Computed values

Ni2PtTiSi4 in Pm, uniaxially strained by -1% along [001] | PET-OMat-S (machine-learned potential) | volume: 14 Å³ per atom
Mo3HfSe2Te6 in P3m1 | rev-vdW-DF2 | volume: 25 Å³ per atom
RuAg3F7 in Cm | PBEsol | mean distance from the Ru site to its 6 nearest neighbours: 1.926 Å
CdZnCa2Ba2 in Amm2 | r²SCAN | formation energy: -0.2 eV per atom
Ni2PdPtFe2 in P4/mmm | PBEsol | elastic constant C13: 182.8 GPa | elastic constant C33: 278.9 GPa | elastic constant C44: 121.8 GPa | largest spin moment on one atom: 2.817 μB | Poisson's ratio (Hill average): 0.322 | longitudinal speed of sound in a polycrystal: 5.330 km/s
AuCu3InDy in R3m | MACE-MPA-0 (machine-learned potential) | volume: 17 Å³ per atom
VS2 in R-3m | r²SCAN+rVV10 (remark: not the ground state; doubtful) | volume: 19 Å³ per atom
Al2Te2ClBr in Cm | MS-PBEl (remark: doubtful) | electron effective mass: 0.37 electron masses